α-cristobalite SiO2(101) with 4.9 single Si-OH groups per nm², reaction O-H* + Hf(MeCp)2Me(OMe) → O-Hf(MeCp)Me(OMe)* + MeCpH (first ligand exchange), 1.63 nm² cell by transition-state theory on rev-vdW-DF2//r2SCAN+rVV10 (remark: r2SCAN+rVV10 missed its lab check on barriers) → log10 of the rate constant in s⁻¹ from the adsorbed state at 100 °C -3.1, log10 of the rate constant in s⁻¹ from the adsorbed state at 200 °C 0.2, log10 of the rate constant in s⁻¹ from the adsorbed state at 300 °C 2.4, log10 of the rate constant in s⁻¹ from the adsorbed state at 400 °C 3.9
otherwise H-saturated Si(001)(2×1), reaction SiH3CH3(g) → SiH3* + CH3* (dissociative adsorption) at neighbouring atoms of two dimers in one row (bare Si and bare Si), 2.36 nm² cell by transition-state theory on HSE06-D3(BJ)//r2SCAN+rVV10 (remark: r2SCAN+rVV10 missed its lab check on barriers) → log10 of the rate constant in s⁻¹ from the adsorbed state at 800 °C 7.3, log10 of the rate constant in s⁻¹ from the adsorbed state at 1000 °C 8.0
otherwise H-saturated Si(001)(2×1), reaction SiH4(g) → SiH3* + H* (dissociative adsorption) at the two atoms of one dimer (bare Ge and bare Ge), 2.36 nm² cell by transition-state theory on HSE06-D3(BJ)//r2SCAN+rVV10 (remark: r2SCAN+rVV10 missed its lab check on barriers) → log10 of the rate constant in s⁻¹ from the adsorbed state at 800 °C 9.6, log10 of the rate constant in s⁻¹ from the adsorbed state at 1000 °C 10.0